First-principles data

At the MS2 level, Ti8Ir2AgAu (I4/mmm) (remark: doubtful: it includes the strain energy of another functional's geometry) shows an enthalpy of mixing ΔH_mix from the P4/mmm end members Ti4IrAu and Ti4IrAg of -2.906 meV atom⁻¹.